Calculated properties

PBE0-D3(BJ) on r2SCAN+rVV10 geometries run on amorphous TiSi2O6, one N2 molecule, at one cell's bottleneck, in a ring of 2 Ti, 4 Si and 6 O atoms, centred 1.89 Å from the nearest atom of the undisturbed glass, closest contact N to O 2.52 Å (remark: not checked against measurements; a learned potential made the glass) finished: activation energy of permeability (peak of the lowest-barrier path across the glass, gas-phase reference) = 1.14 eV, diffusion barrier (highest point on the lowest-barrier path through the glass, relative to the lowest-energy site) = 1.42 eV
HISS run on Pt_Si–H complex near the Si(001)/Si3N4 interface, Si side of interface 1, d = 3.9 Å (remark: one site in one model; not checked against measurements) finished: binding energy of H relative to a free H atom (positive if bound), charge state +1 before and after binding = 2.33 eV, binding energy of H relative to a free H atom (positive if bound), charge state 0 before and after binding = 2.09 eV, binding energy of H relative to a free H atom (positive if bound), charge state -1 before and after binding = 2.47 eV, binding energy of H relative to a free H atom (positive if bound), charge state -2 before and after binding = 2.51 eV, E_bind (isolated H atom reference, EF = E_VBM(Si), > 0 if bound) = 2.33 eV, binding energy relative to an isolated H atom with the Fermi level at Si midgap (positive = bound) = 2.09 eV
r2SCAN with a full core hole run on amorphous In-Zn oxide (In:Zn = 5:1), O atom (neighbours In at 2.09 Å (which has 5 O), In at 2.11 Å (5 O), In at 2.35 Å (6 O), In at 2.39 Å (6 O)), defect-free, quenched sample 2, 1 eV broadening, energy scale calibrated to ZnO's measured peak (remark: such values missed their lab check; a learned potential made the glass) finished: E_onset (O K-edge, σ = 0.25 Mb) = 531.72 eV, O K-edge XAS intensity-weighted average energy (IWAE, 528–548 eV) = 537.99 eV, E_peak (O K-edge XAS, peak 1 of 2) = 533.4 eV, O K-edge NEXAFS peak energy (2nd peak out of 2) = 536.3 eV
G0W0@ωB97X-D3(BJ)//ωB97X-D3(BJ) run on gaseous PbMe2, name: dimethyllead finished: binding energy of the occupied level numbered 1 from the HOMO, degenerate sets counted once = 8.1 eV
r²SCAN run on bixbyite In2O3 [Ia-3], defect pair of a Si substitutional on In and a Si substitutional on In, charge +2, C1 symmetry, local vibrational mode: the 6th highest of 8 found about its light atoms (remark: further local modes may be missing) finished: modal KE fraction on the defect Si with the smaller d_min(Si–O) = 0.44, mode kinetic energy fraction on O at 1.70 Å from the defect Si atom (higher value of 2 such neighbors) = 0.30, KE(O)/KE(mode) for O at 1.70 Å from defect Si (lower ratio of 2 such atoms) = 0.10, fraction of the mode's kinetic energy on one O atom 1.69 Å from the defect Si atom = 0.03, angle of the eigenvector on the defect's Si relative to ⟨110⟩, for the Si with the shorter nearest Si–O separation = 16 °
a mean-field microkinetic model on RPBE//rev-vdW-DF2 (worse than guessing on published processes) run on thermal ALD of Rh on Rh(100) from Rh(CH2CHCH2)(CO)2, then H2O, doses: 10 Pa for 2 s then 100 Pa for 10 s, with 5 s purges (remark: this model missed its lab check; the model has no sink for the precursor's carbon, so any that stays limits growth; saturation is unsure, as dense layers rebuild the surface; self-limited growth) finished: net Rh growth per cycle at 300 °C = 2.3 atoms/nm², net Rh growth per cycle at 400 °C = 3.4 atoms/nm²
a mean-field microkinetic model on optB88-vdW//rev-vdW-DF2 (worse than guessing on published processes) run on NiAl thermal ALD (Ni(CH2CHCH2)2/purge/AlH3(N(CH3)3)/purge) on Al-terminated NiAl(100), doses: 10 Pa for 2 s then 100 Pa for 10 s, with 5 s purges (remark: this model missed its lab check; growth from the precursor alone may be false; the model has no sink for the precursor's carbon, so any that stays limits growth; saturation is unsure, as dense layers rebuild the surface; the cycles deposit an excess of the co-reactant's metal; the co-reactant alone keeps depositing its own metal; not yet steady) finished: net Al growth per cycle at 100 °C = 1200 atoms/nm², net Ni growth per cycle at 100 °C = 0.14 atoms/nm²
CCSD(T)//ωB97X-D3(BJ) run on gaseous Zn(allyl)2, name: bis(allyl)zinc (remark: not checked against measurements) finished: adiabatic electron affinity Eea = 0.01 eV, vertical detachment energy of the anion = 0.76 eV
HSE run on theta-Al2O3, defect pair of a F substitutional on O and an O vacancy, charge 0, spin 1/2, on the O site with 3 Al at a mean 1.83 Å and the O site with 3 Al at a mean 1.79 Å, about C1 symmetry, nucleus: O with 3 Al at 1.75 to 1.89 Å, 3.09 Å from the atom with the most spin finished: PAW-sphere p spin population of the atom = 0.021 electrons
r2SCAN+rVV10 run on hydroxylated MgO(111), with 13.1 bridging OH per nm², band of the bend of OH bonded to three Mg (the higher in wavenumber of 2 such; 4 modes per cell) at the reacting site after the step O-H* + HfCl4 → O-HfCl3* + HCl, 0.9 nm² cell (remark: the product may have lower forms) finished: assigned motion's contribution to the vibrational band = 79 %
r2SCAN molecular dynamics run on reconstructed a-SiO2 surface with F, one impact of a neutral 25 eV F atom, normal impact, in-plane distance from the aim point 0.56 Å for F (depth 1.4 Å) and 0.92 Å for Si (depth 2.3 Å), sample at 0 K, depths referenced to the topmost host atom, negative outward (remark: one trajectory, not a mean; a learned potential made the glass) finished: ΔE_pot at 41.7 fs = 6.77 eV, ΔE_pot at 100.2 fs = 16.19 eV, ΔE_pot at 143.5 fs = 12.05 eV, ΔE_pot at 160.8 fs = 10.62 eV, ΔE_pot at 220.7 fs = 10.75 eV
HSE run on C_i near the SiO2/4H-SiC(0001) and (000-1) interfaces (structure model 3), a-SiO2 on 4H-SiC(0001), Si face, interface 1, 1.3 Å into the SiO2, neighbours 1 O, 1 Si at q = +2, 1 O, 2 Si at q = -2 (remark: one site in one model; one charge is only metastable; includes a wider rearrangement of the stack; this method missed its lab check) finished: vertical transition level for charge -2 to -1 above the VBM of 4H-SiC = 2.65 eV, reorganisation energy released in charge state -1 after vertical charge transition from -2 = 0.76 eV, total mass-weighted displacement, -1/-2 = 1.7 amu^½ Å
rev-vdW-DF2//r2SCAN+rVV10 run on wurtzite-phase ZnO (10-10) surface without adsorbates, etch step *OH + *OH → *O + H2O(g) (H2O forming from OH and a neighbouring OH; once the site has reacted with 2 HF), 1.34 nm² slab model (remark: not checked against measurements; the initial surface may have a lower form) finished: reaction barrier height = 1.65 eV, reverse activation energy relative to the adsorbed products = 1.16 eV
HSE06 on r2SCAN+rVV10 geometries run on vacuum-separated ZrO2 (001) slab containing 2 cation layers and constructed from the monoclinic structure (space group P21/c), 2 H2O adsorbed on each surface per 27 Å² cell (remark: the same calculation in r2SCAN+rVV10 missed its lab check; the bare film is only metastable) finished: binding energy per adsorbed H2O relative to the pristine film (negative for favorable binding) = -1.402 eV
DD-PBE0 on HSE06 geometries run on monoclinic HfO2 [P21/c], defect pair of a S substitutional on O and a Ti substitutional on Hf, charge -1, spin 1/2, on the O site with 3 Hf at a mean 2.08 Å, about C1 symmetry, nucleus: S with 1 Ti at 2.31 Å and 2 Hf at 2.40 to 2.49 Å, part of the defect, 2.31 Å from the atom with the most spin finished: ³³S quadrupolar coupling constant CQ = -4.53 MHz, Voronoi atomic spin population ρ = 0.012 electrons
r2SCAN ΔSCF on r2SCAN+rVV10 geometries run on adsorbate-free W (110) facet, C atom (bonded to H, 2 C and Hf, and to W of the surface) of intact adsorbed HfCp(NMe2)3, surface coverage 0.88 nm⁻² (remark: not checked against measurements; partly dissociated, with a bond stretched by over 18%) finished: core-level C 1s binding-energy shift (relative to C bonded to H, 2 C and Hf in gaseous HfCp(NMe2)3, after adding the adsorbate-free surface's work function) = -1.06 eV, initial-state part of the C 1s shift (relative to C bonded to H, 2 C and Hf in gaseous HfCp(NMe2)3, after adding the adsorbate-free surface's work function) = 1.49 eV, final-state (screening) part of the C 1s shift (relative to C bonded to H, 2 C and Hf in gaseous HfCp(NMe2)3, after adding the adsorbate-free surface's work function) = -2.55 eV
r2SCAN+rVV10//rev-vdW-DF2 run on the reaction Al(CH3CH(CH2)CH3)2* → Al(CH3CH(CH2)CH3)* + CH3CH(CH2)CH3* on Al-terminated Ni2Al3(10-11) (remark: the same calculation in rev-vdW-DF2 missed its lab check; the saddle has no imaginary mode on a rigid slab) finished: activation energy from the adsorbed reactant = 0.15 eV
RPBE on r2SCAN+rVV10 geometries run on short-circuited TiN(110)/Hf0.5Zr0.5O2(001)/TiN(110) capacitor with a ferroelectric Pca2_1 film, 8-cation-layer ordered-alloy film, NaCl-type TiN coherently strained to it, single domain, atomically abrupt interfaces, cubic fluorite as the polarization reference (remark: the same calculation in HSE06 missed its lab check) finished: EC − EF at the interface that the polarisation points towards = 0.53 eV
r2SCAN+rVV10 run on a single Ni adatom on Au(111) under 1.5% of biaxial tension (remark: not checked against measurements) finished: minimum activation energy for surface diffusion by hopping = 0.097 eV, adatom–surface atom exchange barrier, Eex = 0.565 eV
LDA on PBEsol geometries run on cubic Ir [Fm-3m], random substitution of iridium by tungsten, 5.8 for every 100 atomic sites of the perfect crystal finished: density of states at the Fermi level = 0.85 states/(eV atom)
HSE06 on r2SCAN+rVV10 geometries run on Hf0.5Zr0.5O2:(Ba,Ta) in the polar Pca2₁ phase, on 3.12% and 6.25% of cation sites respectively, zero stress, single Zr15Hf14Ta2BaO64 SQS cell, homogeneous polarization switching with polar and spacer layers interchanged (remark: not checked against measurements) finished: polarization reversal barrier = 48.4 meV per formula unit
r2SCAN+rVV10 run on single Mo atom adsorbed on the Al(111) surface at a biaxial tensile strain of 3% (remark: functionals disagree on its spin) finished: ΔE for adatom–surface atom exchange = -2.084 eV
harmonic transition-state theory on r2SCAN+rVV10//rev-vdW-DF2 run on reaction Co(tmeda)Cl2* → Co(tmeda)Cl* + Cl* on Co/Si-terminated CoSi(100) precovered with 3.8 I per nm², 1.56 nm² cell, tmeda: tetramethylethylenediamine (remark: the same calculation in rev-vdW-DF2 missed its lab check on clean surfaces' barriers; the energy of spin polarization is rev-vdW-DF2's; the search may have missed a lower arrangement of the layer; the slab's lower magnetic state isn't used; may be too fast, as any rise to the separated fragments isn't counted; may be off by tenths of an eV, from the treatment of spin) finished: lg(k_fwd/s⁻¹) at 200 °C = 6.6, lg(k_fwd/s⁻¹) at 300 °C = 7.5, lg(k_fwd/s⁻¹) at 400 °C = 8.2
r2SCAN+rVV10 run on bare TiO2(101) (anatase), reaction SiCl3* → SiCl2* + Cl* (further dissociation; following Si2Cl6 → SiCl3* + SiCl3*; the grafted Si is bonded to one O of the surface; SiCl3 = trichlorosilyl), lateral cell area of 1.16 nm² (remark: other bonds change too) finished: ΔZPE‡ from the initial state of the path = -0.02 eV